Task: estimate the Boltzmann equation in r²SCAN+U, with Al's mass set to 52 result for AlCrO3 (R3c) (temperature: 600, mass of: Al, mass: 52.0) (remark: without scattering by spins).
Answer: b-axis lattice thermal conductivity κ$_{l}$ at T = 600 K from Boltzmann transport theory in r2SCAN+U, with one element assigned a different mass 12.35 W/m-K and c-axis lattice thermal conductivity at 600 K from the Boltzmann transport equation in r2SCAN+U with the atomic mass of one element modified 13.53 W/m-K